ordered LiBr0.5I0.5 (Cm, #8), (010) slab, 8.6 Å film by DFT-LDA → electron affinity 2.1 eV
Al2S3 (I41md), neutral Al vacancy, 40-atom cell, S-rich by GGA-PBEsol → defect formation energy 1.9 eV
V2W4CN5 (P3m1, #156) by GGA-PBEsol → energy of formation -0.6 eV per atom
Mo3S5Te, neutral vacancy on the molybdenum sublattice (next to 5 S and 1 Te) in a sheet, 27-atom cell, from the pure elements by DFT-LDA (remark: doubtful: it includes the strain energy of another functional's geometry) → defect formation energy 6.5 eV
LaRhC2 (P41, #76) by vdW-DF3-opt1 → calculated gap between filled and empty levels 0.000 eV
BaAl2O4 (P6322), Zr substituting for Al, 1 in 12 by DFT-LDA → net spin moment of the cell 0.926 μB, largest spin moment on one atom 0.289 μB
Hf2PtS3Se3, neutral vacancy on the sulfur sublattice (site 2 of 3) in a sheet, 27-atom cell, from the pure elements by GGA-PBEsol → defect formation energy 1.7 eV
BaSrMn2O5 (P4/mmm, #123) by r²SCAN (remark: not the ground state) → density of states within about 0.4 eV of the Fermi level 0.181 states/eV per atom, spin polarisation near the Fermi level 98.83 %, largest spin moment on one atom 3.466 μB
ordered In0.4Ga0.6P (C2, #5), neutral interstitial phosphorus, 30-atom cell by r2SCAN+rVV10 → net spin moment of the cell 1 μB, largest spin moment on one atom 0.220 μB
NbCo2Cu (Fm-3m, #225), (110) slab, 10.2 Å film by HSE (remark: doubtful: it includes the strain energy of another functional's geometry) → surface energy 2.8 J/m²
Sb2Se2Te (R3m) by DSH → calculated widest gap near the Fermi level 0.600 eV, calculated gap between filled and empty levels 0.600 eV
Sn4RuP4 (P1) by DFT-LDA → calculated band gap 0.5 eV
ordered Mn2Ga0.5Al2.5 (C2/m, #12), (100) slab, 5.9 Å film by HSE → density of states within about 0.2 eV of the Fermi level 0.311 states/eV per atom, spin polarisation near the Fermi level -6.83 %, largest spin moment on one atom 4.311 μB
TaNb4Ga3 (I4/mcm, #140), (101) slab, 9.1 Å film by r²SCAN (remark: doubtful: the average over energy may be far from the value at the Fermi level itself, and can even change the other way) → density of states within about 0.2 eV of the Fermi level 0.817 states/eV per atom
Pt2PdAl (P4/mbm), Ir substituting for Pt, 1 in 16 by GGA-PBEsol → density of states within about 0.4 eV of the Fermi level 0.566 states/eV per atom
Ti3VGeSi7 (P2, #3), neutral vacancy on the titanium sublattice (next to 2 Ge, 8 Si and 4 Ti), 36-atom cell by r²SCAN → mean outward shift of the defect site's first shell of neighbours -0.024 Å, largest shift of a host atom 0.145 Å
RbHgBr3 (C2/m, #12), (001) slab, 5.1 Å film by r²SCAN → calculated smallest direct gap 3.298 eV
LaInO3 (P21/m, #11), (010) slab, 8.2 Å film by HSE → mean distance to the nearest neighbour 2.115 Å, distance between the film's outermost nuclei 6.281 Å, shortest distance between two atoms 2.014 Å
Zr3PdNi3P4 (Pm, #6) by SevenNet-l3i5 (machine-learned potential) → energy of formation -1.0 eV per atom
Ag2Cu3 (R-3m, #166), (10-11) slab, 9.4 Å film by r²SCAN → density of states within about 0.2 eV of the Fermi level 0.268 states/eV per atom
TiPd5Cu2 (I4/mmm, #139) by EAM (force field) → shear modulus (Hill average) 36.23 GPa, Young's modulus (Hill average) 100.4 GPa, elastic constant C11 176.9 GPa, elastic constant C12 123.2 GPa, elastic constant C13 139.7 GPa, elastic constant C33 161.7 GPa
WNiIrCo (Ama2, #40) by r²SCAN → net moment 0.4 μB per atom
TiB (Pnma) by mBEEF → density of states within about 0.4 eV of the Fermi level 0.502 states/eV per atom
Ba2InGaBi2 (Pm) by PET-MAD-S 1.6 (machine-learned potential) → energy of mixing from BaGaBi and BaInBi in the P3m1 structure 3.507 meV/atom